Calculated properties

Calculations on Co(Hf) in monoclinic hafnium oxide in P21/c, No. 14 (charge +1, spin 1, about C1 symmetry, nucleus: O with 1 Co at 1.97 Å and 2 Hf at 2.36 to 2.37 Å, 1.97 Å from the atom with the most spin) with hybrid DFT (HSE06) (remark: a lower, rearranged state exists; the ground state is unsure) yield a net p spin on the atom (in its PAW sphere) of 0.700 electrons.